Computed values

RPBE ΔSCF on r²SCAN+rVV10 geometries predicts that a surface W atom (bonded to 10 W, and to S of the adsorbate; 0.1 Å above the adsorbate-free surface's top heavy atom; one of 2 alike) beside intact adsorbed MeSH on pristine W(110) (adsorbed at an areal density of 0.88/nm²) (remark: its lab check passed, but had no case like this; at best metastable, as a reacted form is lower) has a W 4f7/2 binding energy (referenced to the Fermi level, calibrated to one measured line) of 31.21 eV and a W 4f7/2 binding energy shift relative to the substrate peak of -0.19 eV.